Computed values

orthorhombic IrRhAl (No. 47)
functional: DFT (PBEsol)
mean Fermi velocity ⟨v_F⟩: 4.006 10⁵ m/s